First-principles data

1. otherwise uncovered (110) surface of AlAs, reaction C2H5* + H* → C2H6(g) (recombinative desorption) at two top atoms that face each other across a trough (Al-C2H5 and As-H), 1.36 nm² surface cell: r2SCAN+rVV10 q_B(reacting Al, TS) 2.12 e, q_B(reacting As, TS) -1.73 e, q_B(reacting H, TS) 0.15 e, q_B(reacting C, TS) -0.67 e